First-principles data

r2SCAN molecular dynamics run on Si(100)-(2×1), with one H on each dimer atom, then modified (added HCl: 3.4 per nm²), recoil ejection of Cl from the surface, kick along the outward normal to the Cl atom, which has 1 Cl-Si bond to the surface and is outermost, 1.18 nm² cell at 0 K, one trajectory after a recoil of 4.685 eV, the departing fragment being the kicked atoms with any ligands that hung on them, less any that have broken away finished: out-of-plane kinetic energy of the departing fragment at 10.31 fs = 4.06 eV, out-of-plane kinetic energy of the departing fragment at 22.53 fs = 2.82 eV, out-of-plane kinetic energy of the departing fragment at 37.93 fs = 1.48 eV, out-of-plane kinetic energy of the departing fragment at 59.93 fs = 0.27 eV, out-of-plane kinetic energy of the departing fragment at 136.93 fs = 0.01 eV